Simulation summary

r²SCAN run on TiNb2Ga2 (P4/mbm, no. 127) finished: absorptive part ε_2 of the interband dielectric function averaged from 800 to 2500 nm = 27
r²SCAN run on Pd12InGa3 (P4/mmm, no. 123) finished: absorptive part ε_2 of the interband dielectric function averaged from 800 to 2500 nm = 27